gaseous Rh(OH)2Cl by PW6B95-D3(BJ)//ωB97X-D3(BJ) -> energy of the triplet relative to the singlet 17.9 kJ/mol